We ran TASK on O on N's site with added H near the interface of Si3N4 on the polar faces of GaN (1.4 Å into the GaN from interface 1, the Ga face, (0001), of GaN against Si3N4) (remark: one site in one model; shallow levels aren't counted; its depth differs with its charge) and found that its stable charge with the Fermi level at the VBM of GaN is 2 e and its stable charge with the Fermi level at the CBM of GaN is 0.00 e.